Computed values

r2SCAN meta-GGA run on W at the Rh Σ3 (112)[1-10] symmetric tilt GB (fcc), one Rh atom replaced by solute per 0.71 nm² of GB, 1.4 Å from the boundary plane (remark: this method missed its lab check) finished: E_seg relative to a substitutional site in bulk Rh (negative if bound) = 0.07 eV